rhombohedral Al2Ga2ScN5 (space group R3m, No. 160) / MS2 / electron effective mass: 0.23 electron masses
InGa5N2As4 (space group Pm) / PET-OMAD-S (machine-learned potential) / shear modulus (Hill average): 43.40 GPa / Young's modulus (Hill average): 110.8 GPa / Poisson's ratio (Hill average): 0.276 / Vickers hardness (empirical estimate): 6.553 GPa / longitudinal speed of sound in a polycrystal: 4.956 km/s / transverse speed of sound in a polycrystal: 2.757 km/s
tetragonal NbTaNa2O6 (space group P4/mmm, No. 123) / GW (G0W0@PBE) / calculated band gap: 2.8 eV
monoclinic Sn2TiZrSe8 (space group P2/m, No. 10) / PBE+D3(BJ) / density of states within about 0.4 eV of the Fermi level: 0.312 states/eV per atom